First-principles data

O4 Ti1 V1 (Cmmm) was studied in r2SCAN+U, where its ΔE to next VB (same spin) equals 0.00 eV.
Within r2SCAN, Al1 Cr1 O6 Pd1 (P42nm) is found to have a ΔE to next VB (same spin) of 0.10 eV.
Bi1 Gd1 O8 Sr4 (P2/m) was studied in r2SCAN, where its ΔE to next VB (same spin) equals 0.02 eV.
Co1 Mn1 O4 (C2/c) was studied in r2SCAN+U, where its ΔE to next VB (same spin) equals 0.01 eV.